Simulation summary

| compound | space group | system | theory | remark | result |
|---|---|---|---|---|---|
| clean Cu(111) + 4.6 N/nm² | - | recoil ejection of N from the surface, N atom 0.03 Å below the topmost atom, with 4 N-Cu bonds to the surface, 5.551 eV recoil along the outward surface normal, 0.66 nm² cell, 0 K, single trajectory | r²SCAN molecular dynamics | - | local magnetic moment in the atomic spheres of the N at 6.31 fs 0.00 μB; local magnetic moment in the atomic spheres of the N at 13.8 fs 0.76 μB; local magnetic moment in the atomic spheres of the N at 24.16 fs 1.47 μB; local magnetic moment in the atomic spheres of the N at 35.41 fs 1.71 μB; local magnetic moment in the atomic spheres of the N at 51.41 fs 1.84 μB; local magnetic moment in the atomic spheres of the N at 71.06 fs 1.90 μB |
| TaB2 | P6/mmm | La migration by the vacancy mechanism, on Ta's site, paired with a vacancy of Ta | r2SCAN | not checked against measurements; the ideal crystal is unstable in this method; activation energies built on it missed their lab check | barrier to migration parallel to the (001) plane 5.86 eV; Em (3D), upper bound 8.92 eV; maximum saddle-point energy of the dopant-moving jumps, with the lowest dopant–vacancy pair as zero 3.87 eV |
| bilayer of BiTeI (Te-Bi-I from the bottom) on BiTeI (I-Bi-Te from the bottom) sliding from AcB CaB to AcB AbC stacking | - | bottom-up stacking notation, uppercase anions | LDA | not checked against measurements | a (fixed at the monolayer value) 4.281 Å; Δ(V_vac,top − V_vac,bottom) 124.3 mV; switchable 2D sheet polarization (half the size of the change in dipole per area normal to the plane) 0.550 pC/m; potential energy barrier for sliding one layer over the other 36.59 meV per unit cell; sliding energy barrier per unit area 2.305 meV/Å^2; critical shear stress for interlayer sliding 486 MPa |
| cubic yttrium sesquioxide | - | zinc–vacancy pair moving on the yttrium sublattice, path: the lowest for long-range travel, charge -4 | r2SCAN | the pair may not be bound; a rival form or path lies close; not checked against measurements | lowest principal value of the elastic dipole difference, saddle point minus orientation-averaged ground state (positive = expansive) -13.9 eV; intermediate principal value of the saddle-point elastic dipole tensor relative to the orientation-averaged ground state (positive = expansive) -9.6 eV; largest eigenvalue of ΔPij = Pij(saddle) − ⟨Pij(ground state)⟩ averaged over orientations (positive for lattice expansion) 2.6 eV |
| α-tin(II) oxide | - | indium–vacancy defect pair (InSn–VO), charge -1, atom: O with 3 Sn at 2.17 to 2.19 Å and 1 In at 2.38 Å, 2.4 Å from the defect | r2SCAN | the vacancy's electrons may be shared out unevenly | O Bader charge q (ground state) -1.31 e; Bader charge difference Δq of O (defective minus pristine crystal) 0.01 e |
| amorphous In-Ga-Zn oxide (In:Ga:Zn = 2:1:1) | - | Ga atom (bonded to 4 O; 3.63 Å from the defect) at an O vacancy with one H 2.6 Å away (charge -1; as H on metal; the missing O was bonded to 1 In, 1 Ga and 2 Zn; the metals nearest to the vacant site are Ga at 1.6 Å, In at 1.7 Å, Zn at 2.2 Å, Zn at 2.3 Å and Zn at 3.6 Å) | HSE06 on r²SCAN geometries | such values missed their lab check; a learned potential made the glass; metals trap two of the electrons, and in HSE06 such forms are almost never as stable as charge +1 | nuclear quadrupole coupling constant C_Q of ⁷¹Ga 12.7 MHz |
| β-Ga₂O₃ (010) surface without adsorbates | - | N atom (bonded to 2 C and Hf, and to Ga of the surface; N-C 1.47 to 1.48 Å, N-Hf 2.51 Å, N-surface Ga 1.94 Å; one of 2 alike) of intact adsorbed HfCp(NMe2)3, θ = 0.73 nm⁻² | r²SCAN ΔSCF on r²SCAN+rVV10 geometries | not checked against measurements; the surface is metastable, as it has a lower form; partly dissociated, with a bond stretched by over 18%; a bond of the surface opens | core-level N 1s binding-energy shift relative to N bonded to 2 C and Hf in gaseous HfCp(NMe2)3, a mean over 3 such atoms 1.53 eV; initial-state N 1s chemical shift relative to N bonded to 2 C and Hf in gaseous HfCp(NMe2)3, averaged over 3 such sites 2.56 eV; screening contribution to the N 1s binding-energy shift relative to N bonded to 2 C and Hf in cyclopentadienyltris(dimethylamido)hafnium vapour, averaged over 3 such atoms -1.03 eV |
| 4H-SiC | P63mc | N on C's site next to P on C's site, in its lowest form at each charge | DD-r²SCAN | the pair may not be bound; not checked against measurements | lowest of the three principal elastic dipole components, charge +2, Fermi level pinned to the VBM (positive = lattice dilation) 6.9 eV; middle principal elastic dipole moment at charge +2, Fermi level at VBM (sign convention: positive expands the crystal) 16.3 eV; most positive principal value of the elastic dipole tensor for charge state +2, Fermi level pinned at the VBM (positive for an expansive defect) 16.3 eV |
| I/Si(100), coverage 1.7 I nm⁻², adsorbed on the clean p(2×2) buckled-dimer reconstruction | - | removal of one surface atom as SiI2(g), surface unit cell of 1.18 nm² | r²SCAN+rVV10 | not checked against measurements; an upper bound | minimum removal energy over the sites sampled, any ligands coming from the surface 5.72 eV |
| bare Ag(111) surface | - | ordered monolayer of the carboxylic acid C7H6O2 (R-COOH → RCOO* + ½ H2, R = phenyl), 3.97 molecules/nm², 2 per cell | optB88-vdW on rev-vdW-DF2 geometries | this kind of calculation missed its lab check; such changes were mostly too negative; noisy by about 0.05 eV | ΔΦ -0.56 eV |
| rearranged form of fluorinated hexagonal La₂O₃(0001), with F, after replacing 2.5 O per nm² by 2 F each | - | surface unit cell of 1.20 nm² | r²SCAN+rVV10 | a rebuilt layer, which a real surface needn't reach; from a provisional projection | ICOHP averaged over the bonds from added F to its La neighbours (3 bonded, one or more over 0.6 Å higher than the F) -2.52 eV; avg. F-La ICOBI bond order (added F bonded to 3 La, ≥1 of them over 0.6 Å above it) 0.28 |
| amorphous In2O3 | - | In atom (bonded to 6 O; 2.69 Å from the defect) at interstitial H (charge -1; as a hydroxyl; nearest metals In at 2.6 Å, In at 2.7 Å, In at 2.7 Å, In at 2.9 Å and In at 3.5 Å) | r2SCAN | such values missed their lab check, which had only other elements; a learned potential made the glass; it may ionize in a larger cell; metals trap two of the electrons, and in HSE06 such forms are almost never as stable as charge +1; includes a lasting rearrangement of the glass | ¹¹⁵In quadrupole coupling C_Q (eQV_zz/h) 210 MHz; electric-field-gradient (EFG) asymmetry η 0.30 |
| amorphous InGaZnO_x (In/Ga/Zn molar ratio 2/1/2) | - | O atom (neighbours Ga at 1.91 Å (which has 5 O), In at 2.13 Å (5 O), Zn at 2.17 Å (4 O), In at 2.30 Å (6 O)), quenched, defect-free, sample ID 7, 1 eV broadening applied, energy calibrant: measured ZnO peak | r²SCAN with a full core hole | not checked against measurements; a learned potential made the glass | peak absorption cross section at the oxygen K edge (1st peak out of 2) 1.33 Mb; X-ray absorption cross-section σ at the 2nd of 2 O K-edge peaks 0.73 Mb |
| monoclinic HfO2 | P21/c | N on O's site, threefold O site, charge +4, 1 unpaired electron, N relaxed off the site, like an interstitial beside a vacancy | HSE06 | - | N–Hf distance for the 2nd nearest Hf atom among the neighbors of N and of its initial site 2.51 Å; N–Hf bond-stretching force constant k (2nd closest Hf among the neighbours of N and of its original site) 1.1 eV/Å²; distance r(N–O) to the 3rd nearest of the O atoms adjacent to N or to its site before relaxation 2.54 Å; stretching constant k(N–O) for the 3rd nearest O among atoms neighboring N or its starting site 1.8 eV/Å²; distance r(N–Hf) to the 3rd nearest of the Hf atoms adjacent to N or to its site before relaxation 2.76 Å; stretching constant k(N–Hf) for the 3rd nearest Hf among atoms neighboring N or its starting site 3.3 eV/Å² |
| monolayer of MoS₂ with S replaced by Cl at 2.9 per nm² | - | recoil ejection of MoCl from the surface, one trajectory at a recoil energy of 14.76 eV, collective outward-normal kick to MoCl including bridging ligands, 4 Mo-S, 1 Mo-Cl and 2 Cl-Mo surface bonds, Mo 1.90 Å below the highest atom, 1.40 nm² cell, 0 K, departing species defined as the kicked atoms and any ligands hanging on them, excluding any that split off | r²SCAN molecular dynamics | - | Δz_frag at t = 12.87 fs 0.58 Å; Δz_frag at t = 25.24 fs 1.04 Å; Δz_frag at t = 40.58 fs 1.51 Å; Δz_frag at t = 60.83 fs 2.06 Å; Δz_frag at t = 78.66 fs 2.52 Å; Δz_frag at t = 100.09 fs 3.03 Å |
| CaMgSi₂O₆ glass | - | reaction Si-O + NH3 → Si-NH2 + H-O of one molecule with one Si-O bond, single 1.7 Å bond picked for low TS energy, attacked Si 5-fold coordinated by O, leaving O 2-fold coordinated by Si, bond angle at that O 126° | PBE0-D3(BJ) on r²SCAN+rVV10 geometries | the same calculation in r2SCAN+rVV10 missed its lab check on reaction energies; a learned potential made the glass; other bonds change too; the search is unsure in glasses with a metal | overall reaction energy from the free gas molecule and guest-free glass to the product (negative if downhill) -0.13 eV |